{"formula": "Pt2Si3", "sg": "#164", "xc": "PET-OMAD-S (machine-learned potential)", "formation energy [eV per atom]": -0.38}
{"formula": "LaPtGaN", "sg": "#129", "case": "uniaxial strain ∥ [100]: -1.2%", "xc": "PET-OMat-S (machine-learned potential)", "volume [Å³ per atom]": 17.9}
{"formula": "YGaN2", "sg": "#166", "xc": "r2SCAN", "density [g/cm³]": 6.469, "mean distance to the nearest neighbour [Å]": 2.258, "lattice constant a [Å]": 3.286, "lattice constant c [Å]": 15.37, "mean distance from the Y site to its 6 nearest neighbours [Å]": 2.358}
{"formula": "ZnCuSn2O6", "sg": "#146", "xc": "MACE-MPA-0 (machine-learned potential)", "bulk modulus [GPa]": 170}
{"formula": "Ag2AuSn4", "sg": "C2/m", "xc": "PBEsol", "calculated band gap [eV]": 0.00}
{"formula": "ordered Cd0.6Hg0.4Se0.2Te0.8", "sg": "#160", "xc": "SevenNet-0 (machine-learned potential)", "remark": "without LO-TO splitting", "highest zone-center phonon frequency [cm⁻¹]": 146}
{"formula": "Mn2HgGa", "sg": "#123", "xc": "PBEsol+DMFT", "largest lasting moment of a d shell in the paramagnet [μB]": 3.162, "largest instantaneous moment of a d shell [μB]": 3.385}
{"formula": "Hf6CrSn2", "sg": "#189", "xc": "LDA", "reflectance at 589 nm [%]": 49.58, "refractive index at 589 nm": 3.223, "extinction coefficient at 589 nm": 2.781, "refractive index at 193 nm": 1.729, "extinction coefficient at 193 nm": 2.040}